First-principles data

Calculations on tungsten mononitride (space group #8) with r²SCAN yield a nearest-neighbour bond length d(W–N) of 2.08 Å.
With r2SCAN+rVV10, we obtain for a random solid solution of Sn0.733Y0.267Te (space group #225) (remark: The cell didn't keep the structure that is given, since its atoms moved up to 1.8 Å from their sites and it was strained by 9%, so its values are those of a distorted form) a formation energy per atom of -0.6 eV/atom.
Calculations on a (110) slab of La-Au-Bi compound La3Au3Bi4 (space group #220) (2 Bi termination above LaAu, from the bulk band edges) with HSE06 yield an electron affinity (EA) of 4.1 eV.
With HSE06, we obtain for Sc on Hf's site next to Si on Hf's site in HfZrO4 (space group Pc) (an ordered alloy) (remark: some electrons of Sc_Hf–Si_Hf(-3) may be the host's own; some electrons of Si_Hf(-2) may be the host's own) a pair binding energy (Fermi energy at the conduction band edge, positive if bound) of -0.15 eV.
With r²SCAN, we obtain for a (010) slab of rubidium cadmium zirconium fluoride (RbCdZrF7) (space group #63) (a half layer of Rb termination above F, from the bulk band edges) an electron affinity (EA) of 1.2 eV.
With r²SCAN, we obtain for a (112) slab of ordered Mg0.5Hg0.5S (space group #115) (MgHgS2 termination above MgHgS2, from the bulk band edges) an IP of 6.2 eV.
With r²SCAN, we obtain for a (110) slab of Sc-Co compound ScCo (space group #221) (ScCo termination above ScCo) an atom-projected moment m of the Co atoms closest to the surface of 1.38 Bohr magnetons.
Calculations on Cs vacancy in CsYCdSe3 (space group Cmcm) with DD-RSH-CAM (remark: further charges may be stable) yield a charge-state transition level (-/0) referenced to the VBM of 0.57 eV and a charge-state transition level (-/0) under the CBM of 3.21 eV.